SG4 run on BaMgAu (P6̄m2, hexagonal) finished: resistivity times mean free path, ρλ (in the basal plane) = 15.23 10⁻¹⁶ Ω m², resistivity times mean free path, ρλ (along c) = 21.67 10⁻¹⁶ Ω m²
TM run on Pt7Au (Fm-3m) finished: volume = 15.3 Å³ per atom